{"formula": "Sc5GeS4", "sg": "I4/m", "xc": "DFT-r2SCAN", "B0 [GPa]": 98}
{"formula": "MgZr(SO4)3", "sg": "R-3", "xc": "r²SCAN+rVV10", "B0 [GPa]": 35}